orthorhombic NiGe (Pnma), (001) surface, 5.7 Å film | DFT (PBEsol) | average nearest-neighbour interatomic distance: 2.317 Å | vertical distance between the film's topmost and bottommost nuclei: 4.458 Å | minimum interatomic distance: 2.303 Å
NiPdSi2 (Pmn2_1, orthorhombic) | vdW-DF | average DOS within approximately ±0.2 eV of the Fermi level: 0.333 states/eV per atom
Sb6SSe4Te4 (Cm) | PET-MAD-S 1.6+D3(BJ) (machine-learned potential) | volume: 29 A^3/atom
Fe2CoAg (Pmmm), (110) surface, 4.3 Å film | DFT (PBE) | specific surface energy: 1.5 J/m²
RuMo (Pm-3m, cubic), (1 1 0) surface, film 6.6 angstroms in thickness | r2SCAN+D3(BJ)-ATM (remark: doubtful) | workfunction: 4.7 eV
InGa2Al2As4P (Cm) | DFT (PBE) | effective mass of electrons: 0.06 m0
Sn2ZrPbO8 (Cmm2, orthorhombic) | DFT (PBEsol) | effective mass of electrons: 0.26 m0
zinc-blende cadmium selenide (F-43m, cubic), (1 1 0) surface, film 12.9 angstroms in thickness | hybrid DFT (HSE06) | EA: 4.1 eV; vs measured: CdSe (hexagonal, P63mc): electron affinity 4.95 eV
FeMoGe2 (P21) | PET-OMat-S (machine-learned potential) | volume: 14 A^3/atom
MnZr6Te2 (P-62m, hexagonal) | PET-OMat-S (machine-learned potential) | volume: 21 A^3/atom
CuAgI2 (P3m1, trigonal), (11-20) surface, film 4.3 angstroms in thickness | DFT (PBEsol) | average nearest-neighbour interatomic distance: 2.544 Å | vertical distance between the film's topmost and bottommost nuclei: 2.857 Å | minimum interatomic distance: 2.490 Å
ordered W0.25Mo0.75N (Fmm2, orthorhombic), O(N) (next to 5 Mo and 1 W), 1 out of 12 | DFT (r2SCAN) (remark: doubtful: it includes the strain energy of another functional's geometry) | substitution energy: -0.4 eV